{"compound": "HfZr2Co9", "space_group": "R-3m", "method": "r²SCAN+DMFT at 600 K with a fixed double counting", "remark": "with mostly assumed scattering", "κe(600 K) from paramagnetic DMFT [W m-1 K-1]": 17.7}